With ωB97M-V//ωB97X-D3(BJ), we obtain for the dipolar dissociation (DD) channel e⁻ + PCl₂ → Cl⁻ + [PCl]⁺ + e⁻ (gas phase) (remark: not checked against measurements) a 0 K thermochemical limit for the reaction of 8.85 eV.

Calculations on a Ga atom (bonded to 4 O; 3.89 Å from the defect) at an O vacancy holding one H (charge +1; as H on metal; the missing O was bonded to 1 In, 1 Ga and 1 Zn; nearest metals Ga at 1.8 Å, Zn at 1.9 Å, In at 2.2 Å, Zn at 3.2 Å and Ga at 3.2 Å) in amorphous InGaZnO4 (cooled at 270 K/ps) with LAK on r2SCAN geometries (remark: such values missed their lab check; a learned potential made the glass) yield a ⁷¹Ga quadrupole coupling C_Q (eQV_zz/h) of -14.7 MHz.

Calculations on a free-standing α-Al₂O₃(01-12) thin film (corundum, R-3c, 8 cation layers) (Miller indices refer to a 4.8 × 4.8 × 13.0 Å cell, 1 O per 24 Å² cell on each surface replaced by 2 F each) with r2SCAN+rVV10 (remark: not checked against measurements) yield an average surface M–O_4c bond length of 1.92 Å and an average net atomic charge (Bader) of surface oxygen with 4 cation neighbors of -1.67 e.

Calculations on the gas-phase dissociative ionization e⁻ + Ir(Me-amd)(C2H4)2 → Ir(Me-amd)(C2H4)⁺ + C2H4 + 2 e⁻ (Me-amd: N,N'-dimethylacetamidinato) with r2SCAN-D4//ωB97X-D3(BJ) (remark: not checked against measurements) yield a 0 K thermochemical limit for the reaction of 8.30 eV.

With transition-state theory on r2SCAN+rVV10, we obtain for H2 adsorbed on Ru(0001) with a (2×2) overlayer of 0.25 ML O in hcp hollow sites (slab cell with a surface area of 1.01 nm²) (remark: not checked against measurements) an activation energy for molecular desorption from the Arrhenius equation at 250 °C of 0.63 eV, a log10 of the frequency factor for molecular desorption in s⁻¹ at 250 °C of 14.8, a log10[k_des,mol (s⁻¹)] at 150 °C of 7.3, a log10[k_des,mol (s⁻¹)] at 250 °C of 8.7, a log10[k_des,mol (s⁻¹)] at 350 °C of 9.7 and a log10[k_des,mol (s⁻¹)] at 450 °C of 10.4.

With r2SCAN + Landauer transport, we obtain for substitutional Zn on the Ni site at the Σ5(310)[001] symmetric tilt grain boundary of CsCl-type NiAl (solute concentration per unit boundary area: 3.86 nm⁻²) (remark: this method missed its lab check on pure metals' clean boundaries; the solute changed the boundary's structure; may not be converged) a segregation-induced change in GB specific resistance of 0.18 fΩ m², a resistance-area product of 0.755 fΩ m², an average reflection probability R of 43.1 % and a Landauer conductance per unit area of 0.5702 ×10¹⁵ S/m².

Calculations on the reaction cyclo[C(CH2)CHCHCHCH]* + O* → cyclo[C(CH)CHCHCHCH]* + OH* on Ir(211) with harmonic transition-state theory on optB88-vdW//rev-vdW-DF2 (remark: the same calculation in rev-vdW-DF2 missed its lab check on barriers) yield a base-10 logarithm of the per-site forward rate constant in s⁻¹ at 200 °C and unit coverages of -3.9, a base-10 logarithm of the per-site forward rate constant in s⁻¹ at 300 °C and unit coverages of -1.0, a base-10 logarithm of the per-site forward rate constant in s⁻¹ at 400 °C and unit coverages of 1.1 and a 300 °C reverse rate constant per site at unit coverages, log10(k/s⁻¹) of 3.4.

Calculations on the etch step *Zr + *OH + HCl(g) → *Zr-Cl + H2O(g) (HCl turning OH into H2O) on hydroxylated monoclinic ZrO2(001), with 7.5 bridging OH per nm² (1.07 nm² slab model) with r2SCAN+rVV10 yield an equilibrium length of the product's new Zr-Cl bond of 2.55 Å.